Computed values

Sb$_3$Te$_2$ in P-3m1, wavelength: 633, thickness: 10 by r²SCAN → reflectivity at 633 nm 75 %, plasmonic quality factor −ε$_1$/ε$_2$ at 633 nm 0.52, lightness L* 90, a* value 0.00, yellowness (b*) -2, CIE 1976 a,b chroma 2
chalcopyrite GeSb$_2$Zn, wavelength: 633, thickness: 10 by GGA-PBEsol → reflectivity at 633 nm 41 %, plasmonic quality factor −ε$_1$/ε$_2$ at 633 nm 0.00, lightness L* 72, a* value -1, yellowness (b*) -3, CIE 1976 a,b chroma 3